Simulation summary

| formula | case | theory | remark | σm at 100 eV [Å²] | σm at 300 eV [Å²] | σm at 1000 eV [Å²] | σm at 3000 eV [Å²] |
|---|---|---|---|---|---|---|---|
| isolated neutral Os–Pt diatomic system | lowest electronic state obtained, classical binary collision, repulsive part of the potential only, energy in the centre-of-mass frame | scalar-relativistic r2SCAN | not checked against measurements | 5.31 | 3.66 | 2.23 | 1.32 |
| isolated neutral P–Tl diatomic system | lowest electronic state obtained, classical binary collision, repulsive part of the potential only, energy in the centre-of-mass frame | scalar-relativistic r2SCAN | not checked against measurements | 4.22 | 2.63 | 1.42 | 0.717 |
| an isolated pair of neutral P and Rb atoms | lowest electronic state found, classical scattering by the repulsive part of the potential, by centre-of-mass energy | scalar-relativistic CCSD(T) | not checked against measurements | 4.03 | 2.32 | 1.09 | 0.514 |
| isolated neutral Y–Zr diatomic system | lowest electronic state obtained, classical binary collision, repulsive part of the potential only, energy in the centre-of-mass frame | scalar-relativistic Hartree-Fock | not checked against measurements | 5.01 | 3.14 | 1.67 | 0.860 |